Simulation summary

tetragonal Ti<sub>2</sub>PdSi<sub>2</sub> in P4/mbm, tetragonal, neutral Pd vacancy defect, 30-atom cell | r2SCAN | DOS within ~0.4 eV of E<sub>F</sub>: 0.599 states/eV per atom